{"formula": "antiperovskite Sc3PbB", "xc": "r2SCAN", "G-modulus [GPa]": 72.2, "Young's modulus [GPa]": 168}
{"formula": "rhombohedral Fe3Ga5O12", "sg": "R3, No. 146", "xc": "r2SCAN", "G-modulus [GPa]": 95, "Young's modulus [GPa]": 249}